r²SCAN run on diamond cubic silicon [Fd3̄m], N at an interstitial site, net spin 1 μB at charge 0 and 0 μB at charge -1, in a metastable form at charge 0 finished: ΔQ (0/-1) = 1.77 amu^½ Å, maximum displacement of any atom between the q = 0 and q = -1 geometries = 0.33 Å
r²SCAN run on amorphous-phase InGaZnO₄, Zn atom (bonded to 4 O; 3.65 Å from the defect) at an O vacancy (charge 0; the missing O was bonded to 1 Ga and 2 Zn; nearest metals Zn at 1.6 Å, Ga at 1.7 Å, Zn at 1.8 Å, Zn at 2.7 Å and Zn at 3.3 Å) (remark: such values missed their lab check; a learned potential made the glass) finished: C_Q(⁶⁷Zn) = -20.9 MHz, asymmetry parameter η of the electric field gradient tensor = 0.75
optB88-vdW//r2SCAN+rVV10 run on OH-terminated amorphous SiO₂ (4.1 OH nm⁻²), reaction O-H* + Ru(EtCp)2 → O-Ru(EtCp)* + EtCpH (Ru(EtCp)2 = bis(ethylcyclopentadienyl)ruthenium) at a full inhibitor layer of methanesulfonic acid (bound by MeSO3H + OH* → CH3SO3* + H2O; 3.4 per nm²), 1.45 nm² cell (remark: not checked against measurements; a spectator ligand has slipped on or left its metal; one patch of a glass that a learned potential made; the slab has a lower form) finished: transition-state energy referenced to the reactants at infinite separation = 2.29 eV, energy barrier with respect to the adsorbed state = 3.29 eV, reaction energy to the adsorbed products, relative to the separated reactants = 2.37 eV
GGA-PBEsol run on the Σ65 (11 3 0)[001] symmetric tilt grain boundary in bcc Mo (remark: not checked against measurements) finished: work of separation = 4.90 J/m2
rev-vdW-DF2//r2SCAN+rVV10 run on bare ruthenium(0001), reaction Ru(C6H6)(chd) → C12H13Ru* + H* (by C-H scission; Ru(C6H6)(chd) = (benzene)(1,3-cyclohexadiene)ruthenium) at a full inhibitor layer of butanethiol (bound by BuSH → C4H9S* + ½ H2; 5.7 per nm²), 1.57 nm² cell (remark: not checked against measurements; a surface atom is drawn up, over an unknown barrier; from a constrained structure, not a true saddle) finished: transition-state energy referenced to the reactants at infinite separation = 7.12 eV, energy barrier with respect to the adsorbed state = 7.60 eV, change in transition-state energy on inhibition, inhibited minus uninhibited, most favourable site on each surface = 9.74 eV
ωB97M-V/SMD//B3LYP-D4 with no outer waters run on aqueous [Co(C3H2O4)(OH)(H2O)3]⁻, octahedral, quartet, ligand bound by 2 carboxyl O; ligand, in any protonation state: malonate finished: orbital energy of the HOMO = -9.114 eV, LUMO energy level (E_LUMO, potentially a diffuse state) = 0.656 eV, implicit-solvent free energy of solvation = -388.4 kJ mol⁻¹, electric dipole moment with respect to the center of mass = 17.29 D